DFT results

BF3 [P63/m], scheme: MBD, parts: molecules by HSE06+MBD (on r2SCAN+D3's structures) → HSE06+MBD lattice energy 21.0 kJ/mol